| formula | symmetry | functional | remark | direct absorption onset at α = 1 μm⁻¹ [eV] | calculated blueshift of the absorption onset from the bandgap [eV] | direct absorption onset at α = 10 μm⁻¹ [eV] | direct-transition absorption coefficient α(589 nm) [per μm] | ideal solar conversion efficiency of a 0.5 micron thick PV cell without phonon-assisted absorption [%] |
|---|---|---|---|---|---|---|---|---|
| monoclinic C10H10B2N4 | P2_1/m | r2SCAN+rVV10 shifted to the HSE06 gap | - | 5.23 | 0.04 | 5.32 | 0.00 | 0.0 |
| monoclinic C2H4CdCl2N4 | P2_1/c | r2SCAN+rVV10 shifted to the HSE06 gap | - | 5.74 | 0.07 | 5.92 | 0.00 | 0.0 |
| monoclinic C14H20N2O2 | P2_1/c | r2SCAN+rVV10 shifted to the HSE06 gap | - | 4.05 | 0.00 | 4.07 | 0.00 | 0.0 |
| monoclinic C7H6Cl2N2O | P2_1/c | r2SCAN+rVV10 shifted to the HSE06 gap | - | 5.01 | 0.04 | 5.08 | 0.00 | 0.0 |
| monoclinic UNaICl4 | C2/m | r2SCAN+U shifted to the HSE06 gap | - | 3.29 | 0.28 | 4.81 | 0.00 | 2.0 |
| monoclinic WCa2O5 | C2 | r2SCAN shifted to the HSE06 gap | - | 5.37 | 0.32 | 5.72 | 0.00 | 0.0 |
| rhombohedral MgVC2O6 | R-3 | r2SCAN+U shifted to the HSE06 gap | - | 4.11 | 0.09 | 4.80 | 0.00 | 0.0 |
| monoclinic CoSrKCl5 | C2/c | r2SCAN+U+rVV10 shifted to the HSE06 gap | - | 4.81 | 0.05 | 5.85 | 0.00 | 0.0 |
| triclinic Tm2CuS2O14Te2 | P-1 | r2SCAN shifted to the HSE06 gap | 4f levels left out | 4.71 | 0.38 | 6.58 | 0.00 | 0.0 |
| triclinic C26H26Cd2N4O10 | P-1 | r2SCAN+rVV10 shifted to the HSE06 gap | - | 4.37 | 0.02 | 4.85 | 0.00 | 0.0 |
| monoclinic AlCsP2SeS6 | C2 | r2SCAN+rVV10 shifted to the HSE06 gap | - | 3.63 | 0.09 | 3.82 | 0.00 | 0.8 |
| KOsCl2F6 | Pmmn | r2SCAN+rVV10 shifted to the HSE06 gap | - | 3.81 | 0.11 | 6.35 | 0.00 | 0.2 |
| Mg(HSO4)2 | P21/c | r2SCAN shifted to the HSE06 gap | - | 9.38 | 1.42 | 10.07 | 0.00 | 0.0 |
| AgCoInF6 | P-31c | r2SCAN+U shifted to the HSE06 gap | - | 4.16 | 0.77 | 5.97 | 0.00 | 0.1 |
| tetragonal CuBa2Si2O7 | P-42_1m | r2SCAN shifted to the HSE06 gap | - | 3.93 | 0.02 | 3.95 | 0.00 | 0.1 |
| monoclinic FeMg2O3 | Cm | r2SCAN+U shifted to the HSE06 gap | - | 3.78 | 0.41 | 3.83 | 0.00 | 0.4 |
| tetragonal VMnMg30O32 | P4/mmm | r2SCAN+U shifted to the HSE06 gap | - | 4.14 | 0.99 | 4.18 | 0.00 | 0.0 |
| monoclinic RhLiKF5 | C2/c | r2SCAN shifted to the HSE06 gap | - | 4.02 | 0.48 | 4.07 | 0.00 | 0.2 |
| CsKPaBr6 | P-31c | r2SCAN+rVV10 shifted to the HSE06 gap | - | 4.80 | 1.40 | 5.89 | 0.00 | 0.0 |
| monoclinic LaSrO2At | P2_1/m | r2SCAN shifted to the HSE06 gap with spin–orbit coupling | - | 3.51 | 0.08 | 4.70 | 0.00 | 1.2 |
| triclinic C10H28N32O8 | P-1 | r2SCAN+rVV10 shifted to the HSE06 gap | - | 3.49 | 0.04 | 4.28 | 0.00 | 0.8 |
| orthorhombic C4H8N2O5 | Pnma | r2SCAN+rVV10 shifted to the HSE06 gap | - | 5.76 | 0.15 | 6.00 | 0.00 | 0.0 |
| tetragonal CoCsC4O4 | I-4 | r2SCAN shifted to the HSE06 gap | - | 5.26 | 0.20 | 5.34 | 0.00 | 0.0 |
| monoclinic MnZnCl4 | P2/m | r2SCAN+U+rVV10 shifted to the HSE06 gap | - | 5.78 | 1.08 | 6.32 | 0.00 | 0.0 |
| rhombohedral KFrH2 | R-3m | r2SCAN+rVV10 shifted to the HSE06 gap | - | 3.13 | 0.07 | 3.74 | 0.00 | 3.3 |
| monoclinic Bi2Te2O7 | C2/m | r2SCAN shifted to the HSE06 gap | - | 4.19 | 0.55 | 4.50 | 0.00 | 0.0 |
| FrCu2ICl2 | P21/m | r2SCAN+rVV10 shifted to the HSE06 gap | - | 3.81 | 0.38 | 4.64 | 0.00 | 0.7 |
| monoclinic Cd2SiP4O14 | C2/c | r2SCAN shifted to the HSE06 gap | - | 6.93 | 0.74 | 7.93 | 0.00 | 0.0 |
| monoclinic Nb3LaO9 | P2_1/m | r2SCAN shifted to the HSE06 gap | - | 4.16 | 0.13 | 4.37 | 0.00 | 0.0 |
| monoclinic Sm2PrRb3Se6 | C2/m | r2SCAN+rVV10 shifted to the HSE06 gap | 4f levels left out | 3.25 | 0.60 | 3.36 | 0.00 | 2.0 |
| RbPbTbCl6 | P-31c | r2SCAN+rVV10 shifted to the HSE06 gap | 4f levels left out | 5.75 | 0.14 | 5.75 | 0.00 | 0.0 |
| monoclinic TaCa7Si2N9 | P2_1/m | r2SCAN shifted to the HSE06 gap | - | 3.32 | 0.01 | 4.08 | 0.00 | 2.1 |